{"compound": "AlMnO16TaTi5", "space_group": "Cmm2", "method": "r2SCAN+U", "formation energy [eV/atom]": -3.10}
{"compound": "beta-As2BaZn2", "method": "r2SCANh", "formation energy [eV/atom]": -0.85}
{"compound": "Ac3B3N", "space_group": "P-1", "method": "r²SCAN", "formation energy [eV/atom]": -0.57}
{"compound": "HfKN4Ti2", "space_group": "R3m", "method": "r²SCAN", "formation energy [eV/atom]": -1.55}